Compound, System, Method, Remark, Result
"Co2/H-Si(110), with one H on every top Si atom", "lowest form found, including any reaction with the surface", rev-vdW-DF2, "the same calculation in r2SCAN+rVV10 missed its lab check; it reacts with the surface, and a lower structure may well be missing", "energy released per atom when isolated adatoms aggregate into the cluster (positive if exothermic) 0.41 eV; formation energy per atom relative to the bulk metal 1.56 eV; average binding energy per atom of the supported cluster, free-atom reference (positive = bound) 3.61 eV"
a 4-atom Co cluster on Ru(0001), "lowest form found, unreacted with the surface", RPBE, the same calculation in r2SCAN+rVV10 missed its lab check, "energy released per atom when isolated adatoms aggregate into the cluster (positive if exothermic) 0.26 eV; detachment energy of one atom to an isolated adatom 0.27 eV; formation energy per atom relative to the bulk metal 0.55 eV; average binding energy per atom of the supported cluster, free-atom reference (positive = bound) 3.80 eV; energy required to break up into separate 2- and 2-atom clusters on the surface 0.77 eV"
Co_3 cluster on the clean TiN(100) surface, "lowest form found, unreacted with the surface", r²SCAN+rVV10, this method missed its lab check, "energy released per atom when isolated adatoms aggregate into the cluster (positive if exothermic) 0.77 eV; detachment energy of one atom to an isolated adatom 1.19 eV; average binding energy per atom of the supported cluster, free-atom reference (positive = bound) 3.10 eV"
a 4-atom Bi cluster on monolayer MoS2, "lowest form found, unreacted with the surface", rev-vdW-DF2, the same calculation in r2SCAN+rVV10 missed its lab check, "energy released per atom when isolated adatoms aggregate into the cluster (positive if exothermic) 2.01 eV; detachment energy of one atom to an isolated adatom 3.24 eV; average binding energy per atom of the supported cluster, free-atom reference (positive = bound) 2.42 eV; energy required to break up into separate 2- and 2-atom clusters on the surface 2.90 eV"
"W cluster of 6 atoms on the hydroxylated α-Al2O3(0001) surface, with 15.3 bridging OH per nm²", "lowest form found, unreacted with the surface", DFT-PBEsol, the same calculation in r2SCAN+rVV10 missed its lab check; rests on an intact structure that is metastable against reacting with the surface, "energy released per atom when isolated adatoms aggregate into the cluster (positive if exothermic) 4.54 eV; formation energy per atom relative to the bulk metal 3.49 eV; average binding energy per atom of the supported cluster, free-atom reference (positive = bound) 5.66 eV; energy required to break up into separate 4- and 2-atom clusters on the surface 7.09 eV; energy required to break up into separate 3- and 3-atom clusters on the surface 7.33 eV"
platinum cluster (n = 4) on a monolayer WSe2 support, "lowest form found, unreacted with the surface", DFT-PBEsol, the same calculation in r2SCAN+rVV10 missed its lab check, energy released per atom when isolated adatoms aggregate into the cluster (positive if exothermic) 0.92 eV; detachment energy of one atom to an isolated adatom 1.93 eV; formation energy per atom relative to the bulk metal 2.31 eV; energy required to break up into separate 2- and 2-atom clusters on the surface 3.17 eV
Cu_4 on unpassivated Ge(100) p(2×2) (buckled-dimer reconstruction), "lowest form found, unreacted with the surface", DFT-PBEsol, the same calculation in r2SCAN+rVV10 missed its lab check; an atom lies within the surface; may include a change of the surface itself; includes the cost of raising sunken adatoms to the surface, energy released per atom when isolated adatoms aggregate into the cluster (positive if exothermic) 0.12 eV; detachment energy of one atom to an isolated adatom -0.09 eV
4-atom cluster of palladium on an α-cristobalite SiO2(101) slab terminated with 4.9 single silanols nm⁻², "lowest form found, unreacted with the surface", rev-vdW-DF2, the same calculation in r2SCAN+rVV10 missed its lab check; may include a change of the surface itself, "energy released per atom when isolated adatoms aggregate into the cluster (positive if exothermic) 0.85 eV; formation energy per atom relative to the bulk metal 2.02 eV; average binding energy per atom of the supported cluster, free-atom reference (positive = bound) 2.00 eV; energy required to break up into separate 2- and 2-atom clusters on the surface 2.34 eV"
Rh3 cluster adsorbed on the bare theta-TaN(0001) surface with Ta termination, "lowest form found, unreacted with the surface", DFT-PBEsol, the same calculation in r2SCAN+rVV10 missed its lab check, "energy released per atom when isolated adatoms aggregate into the cluster (positive if exothermic) -0.02 eV; detachment energy of one atom to an isolated adatom 0.04 eV; formation energy per atom relative to the bulk metal -0.84 eV; average binding energy per atom of the supported cluster, free-atom reference (positive = bound) 7.51 eV"
molybdenum cluster (n = 5) on a monolayer MoSe2 support, "lowest form found, unreacted with the surface", DFT-PBEsol, the same calculation in r2SCAN+rVV10 missed its lab check, "energy released per atom when isolated adatoms aggregate into the cluster (positive if exothermic) 2.92 eV; formation energy per atom relative to the bulk metal 2.93 eV; average binding energy per atom of the supported cluster, free-atom reference (positive = bound) 4.19 eV"
adsorbed Mo cluster of size n = 2 on Cu(111), "lowest form found, unreacted with the surface", r²SCAN+rVV10, this method missed its lab check, "energy released per atom when isolated adatoms aggregate into the cluster (positive if exothermic) 1.01 eV; detachment energy of one atom to an isolated adatom 2.02 eV; formation energy per atom relative to the bulk metal 2.44 eV; average binding energy per atom of the supported cluster, free-atom reference (positive = bound) 3.55 eV"
adsorbed Fe cluster of size n = 6 on W(110), "lowest form found, unreacted with the surface", RPBE, the same calculation in r2SCAN+rVV10 missed its lab check, "energy released per atom when isolated adatoms aggregate into the cluster (positive if exothermic) 0.19 eV; detachment energy of one atom to an isolated adatom 0.36 eV; formation energy per atom relative to the bulk metal 0.04 eV; average binding energy per atom of the supported cluster, free-atom reference (positive = bound) 4.23 eV; energy required to break up into separate 4- and 2-atom clusters on the surface 0.37 eV; energy required to break up into separate 3- and 3-atom clusters on the surface 0.54 eV"